C7H12ClCuN5O6 (space group P-1) by r2SCAN+rVV10 → electron occupation of the 3d subshell per copper atom 9.3, occupied Cu 3d band centre relative to the VBM -2.02 eV, electron occupation of the 2p subshell per carbon atom 2.3, occupied C 2p band centre relative to the VBM -6.55 eV, electron occupation of the 2p subshell per oxygen atom 4.8, occupied O 2p band centre relative to the VBM -4.53 eV